Within r²SCAN, CaAgAu2 in P4/mmm is found to have an EFG V_zz (Au) of -6.92 ×10²¹ V/m², a η of the EFG at Au of 0.00 and an Au quadrupolar coupling constant C_Q (absolute value) of 91.5 MHz.
Within r²SCAN, IrO2F in Cc is found to have an EFG V_zz (Ir) of 15.5 ×10²¹ V/m², a η of the EFG at Ir of 0.95, an Ir quadrupolar coupling constant C_Q (absolute value) of 305 MHz and a highest nuclear quadrupole resonance frequency of iridium of 174 MHz.
AuIn3Sn in C2/m was studied in r²SCAN, where its EFG V_zz (Au) equals 3.58 ×10²¹ V/m², its η of the EFG at Au equals 0.20, its Au quadrupolar coupling constant C_Q (absolute value) equals 47.4 MHz and its highest nuclear quadrupole resonance frequency of gold equals 23.9 MHz.
Within r²SCAN, La2IrGa7 in P-4m2 is found to have an EFG V_zz (Ir) of -15.1 ×10²¹ V/m² and a η of the EFG at Ir of 0.00.
Within r²SCAN, Ni3AuN in Cmmm is found to have an EFG V_zz (Au) of 0.84 ×10²¹ V/m², a η of the EFG at Au of 0.22, an Au quadrupolar coupling constant C_Q (absolute value) of 11.1 MHz and a highest nuclear quadrupole resonance frequency of gold of 5.59 MHz.
Within r²SCAN, LaPt2Au4 in I4/mmm is found to have an EFG V_zz (Pt) of -13.8 ×10²¹ V/m² and a η of the EFG at Pt of 0.00.
DyIr3B2 in P6/mmm was studied in r²SCAN, where its EFG V_zz (Ir) equals 16.4 ×10²¹ V/m², its η of the EFG at Ir equals 0.47, its Ir quadrupolar coupling constant C_Q (absolute value) equals 323 MHz, its highest nuclear quadrupole resonance frequency of iridium equals 167 MHz and its EFG V_zz (B) equals -0.31 ×10²¹ V/m².
Within r²SCAN, NiAuIn4 in P4/mmm is found to have an EFG V_zz (Au) of -3.19 ×10²¹ V/m², a η of the EFG at Au of 0.00, an Au quadrupolar coupling constant C_Q (absolute value) of 42.2 MHz and a highest nuclear quadrupole resonance frequency of gold of 21.1 MHz.